Q: What does r2SCAN give for the scandium gallium nitride ScGaN2 (space group No. 156) ([11-20], [0001] shear strain component = +5.4%)?
A: The hole effective mass (harmonic mean over directions) is 0.925 m_0, the strain energy is 6.712 meV/atom and the shear stress component is 3.041 GPa.

Q: What does PBE give for Ta3NbO10 (space group Pm) (+3.6% biaxial strain in the (001) plane) (remark: doubtful)?
A: The hole effective mass (harmonic mean over directions) is 4.629 m_0.